| Compound | Symmetry | System | Method | Phonon-limited resistivity at 77 K by Ziman's formula [μΩ cm] |
|---|---|---|---|---|
| Hf3CuO | No. 63 | - | the Boltzmann equation for a metal (r²SCAN, scaled by Ziman's formula, with PBEsol's spin-orbit correction) | 18.69 |
| Y3Sb2Te | No. 139 | - | the Boltzmann equation for a metal (r²SCAN, scaled by Ziman's formula, with PBEsol's spin-orbit correction) | 3.83 |
| In5Te6 | No. 12 | - | the Boltzmann equation for a metal (r²SCAN, scaled by Ziman's formula, with PBEsol's spin-orbit correction) | 8.38 |
| HfZr3C4 | Pm-3m | - | the Boltzmann equation for a metal (r²SCAN, scaled by Ziman's formula, with PBEsol's spin-orbit correction) | 0.92 |
| ScIn2Te4 | No. 166 | - | the Boltzmann equation for a metal (r²SCAN, scaled by Ziman's formula, with PBEsol's spin-orbit correction) | 43.17 |
| ScHf4N4 | No. 87 | - | the Boltzmann equation for a metal (r²SCAN, scaled by Ziman's formula, with PBEsol's spin-orbit correction) | 3.46 |
| Nb3Au2 | No. 139 | - | the Boltzmann equation for a metal (r²SCAN, scaled by Ziman's formula, with PBEsol's spin-orbit correction) | 4.96 |
| Y3As2Te | No. 164 | - | the Boltzmann equation for a metal (r²SCAN, scaled by Ziman's formula, with PBEsol's spin-orbit correction) | 3.02 |
| VW3 | No. 225 | - | the Boltzmann equation for a metal (r²SCAN, scaled by Ziman's formula, with PBEsol's spin-orbit correction) | 0.56 |
| Hf3NiN | Cmcm | - | the Boltzmann equation for a metal (r²SCAN, scaled by Ziman's formula, with PBEsol's spin-orbit correction) | 5.35 |
| La3As2Te | No. 164 | - | the Boltzmann equation for a metal (r²SCAN, scaled by Ziman's formula, with PBEsol's spin-orbit correction) | 4.44 |
| TaW3 | Fm-3m | - | the Boltzmann equation for a metal (r²SCAN, scaled by Ziman's formula, with PBEsol's spin-orbit correction) | 0.67 |
| Ti3Ta2C4 | No. 12 | - | the Boltzmann equation for a metal (r²SCAN, scaled by Ziman's formula, with PBEsol's spin-orbit correction) | 3.23 |
| ScHf3N4 | No. 221 | - | the Boltzmann equation for a metal (r²SCAN, scaled by Ziman's formula, with PBEsol's spin-orbit correction) | 1.41 |
| In3Te2 | No. 166 | - | the Boltzmann equation for a metal (r²SCAN, scaled by Ziman's formula, with PBEsol's spin-orbit correction) | 7.39 |
| Pt7Cu | No. 225 | - | the Boltzmann equation for a metal (r²SCAN, scaled by Ziman's formula, with PBEsol's spin-orbit correction) | 2.76 |
| LiPt7 | Fm-3m | - | the Boltzmann equation for a metal (r²SCAN, scaled by Ziman's formula, with PBEsol's spin-orbit correction) | 3.00 |
| Pt7Sn | No. 225 | - | the Boltzmann equation for a metal (r²SCAN, scaled by Ziman's formula, with PBEsol's spin-orbit correction) | 6.88 |
| TaMo7 | No. 229 | spin-orbit: if heavy | the Boltzmann equation for a metal (r²SCAN, scaled by Ziman's formula, with PBEsol's spin-orbit correction) | 0.54 |
| La4GeTe3 | No. 65 | - | the Boltzmann equation for a metal (r²SCAN, scaled by Ziman's formula, with PBEsol's spin-orbit correction) | 7.22 |
| Lu5GeS5 | No. 12 | - | the Boltzmann equation for a metal (r²SCAN, scaled by Ziman's formula, with PBEsol's spin-orbit correction) | 3.98 |